Calculated properties

1. rhombohedral PtHgO2 (R-3m): DFT (PBEsol) (remark: doubtful: it relaxed to a cell whose proportions differ from the given one's by over 8%) volume per atom 14.1 Å³/atom